Ag on an interfacial Si site (coincidence interface, Si-terminated CoSi$_{2}$(111) / Ta-terminated WC-type TaN(0001)) (solute coverage 1 atom per 0.86 nm², 7:12 coincidence cell, 10.9° rotation, TaN strained -2.2% and -2.2%) was studied in RPBE (remark: not checked against measurements; an idealized interface, with no sites tried inside the TaN), where its ΔE$_{seg}$ for the lowest-energy segregation site, bulk CoSi$_{2}$ substitutional reference (negative = attractive) equals -0.83 eV.
Within DFT-r2SCAN, P substituting for Co at the coincidence interface of Si-terminated CoSi2(111) with N-terminated wurtzite AlN(000-1) (substituting on the most open Co site, one solute atom per 1.10 nm², matched at 9:13 surface cells, rotated by 13.9°, AlN strained by 0.7% and 0.7%) (remark: not checked against measurements; an idealized interface, with no sites tried inside the AlN) is found to have a segregation energy relative to a substitutional site in bulk CoSi$_{2}$ (negative = favorable segregation) of -0.05 eV.
Within DFT-r2SCAN, Cu substituting for Si at the Σ9 (221)[1-10] symmetric tilt grain boundary in fluorite CoSi2 (substituting on the most open Si site, one solute atom per 1.27 nm²) (remark: not checked against measurements) is found to have a segregation energy relative to a substitutional site in bulk CoSi$_{2}$ (negative = favorable segregation) of -0.61 eV.